Calculated properties

Compound, Space group, Case, Functional, Average volume per atom [Å³ per atom]
TiSi4TaC6, "P3m1, No. 156", -1.2% biaxial strain parallel to (10-10), DFT-r2SCAN, 11